Simulation summary

Crystal, Symmetry, Case, Method, Shortest Si–Si distance [Å], Minimum interatomic distance r_min for Si-Ni pairs [Å], Shortest Ni–Ni distance [Å]
Ni2Si (dinickel silicide), Pnma, "random distribution of silicon vacancies, 6.2 defects per 100 lattice sites, i.e. 19% of the Si sublattice", PBEsol, 2.92, 2.22, 2.32